{"compound": "WSi2", "space_group": "I4/mmm", "system": "dissolved Pt, rich limits set by the pure elements or spontaneous vacancies, ignoring other compounds", "method": "PBEsol on r²SCAN geometries", "remark": "the same calculation in r2SCAN missed its lab check; may not be converged with the cell's size; this route is in doubt", "equilibrium activation energy for diffusion by the W vacancy mechanism, relative to its most stable site (W-rich limit) [eV]": 9.98, "W-rich equilibrium activation enthalpy of diffusion via V_Si, with its most stable site as the zero of energy [eV]": 2.30, "Si-rich equilibrium activation enthalpy of diffusion via V_W, with its most stable site as the zero of energy [eV]": 8.02, "equilibrium activation energy for diffusion by the Si vacancy mechanism, relative to its most stable site (Si-rich limit) [eV]": 4.36}
{"compound": "elementary step cyclo[CH(O)CH2CH2CHCHCH2CH2CH]* + O* -> cyclo[CCH2CH2CHCH(O)CH2CH2CH]* + OH* on the Ir(211) surface", "method": "r²SCAN+rVV10//rev-vdW-DF2", "remark": "not checked against measurements", "ΔEr (each adsorbed species calculated separately) [eV]": -0.49}